Task: estimate the r2SCAN with spin–orbit coupling result for Ca$_2$F$_3$H$_4$Rb$_3$ (Immm).
Answer: spin-orbit-induced spin splitting in the valence band 0.00 meV, linear spin-splitting coefficient for holes 0.00 eV Å, spin splitting of the conduction band 0.00 meV and coefficient α of the linear-in-k spin splitting in the conduction band 0.00 eV Å

Task: estimate the r2SCAN with spin–orbit coupling result for cubic perovskite Br$_3$CsPb.
Answer: spin-orbit-induced spin splitting in the valence band 0.00 meV, linear spin-splitting coefficient for holes 0.00 eV Å, conduction-band split-off energy 1.68 eV, spin splitting of the conduction band 0.00 meV and coefficient α of the linear-in-k spin splitting in the conduction band 0.00 eV Å

Task: estimate the r2SCAN with spin–orbit coupling result for BaHfS$_3$ (C2/m).
Answer: spin-orbit-induced spin splitting in the valence band 0.00 meV, linear spin-splitting coefficient for holes 0.00 eV Å, spin splitting of the conduction band 0.00 meV and coefficient α of the linear-in-k spin splitting in the conduction band 0.00 eV Å

Task: estimate the r2SCAN with spin–orbit coupling result for HfP$_4$S$_{12}$ (I4$_1$/a).
Answer: spin-orbit-induced spin splitting in the valence band 0.00 meV, linear spin-splitting coefficient for holes 0.00 eV Å, spin splitting of the conduction band 0.00 meV and coefficient α of the linear-in-k spin splitting in the conduction band 0.00 eV Å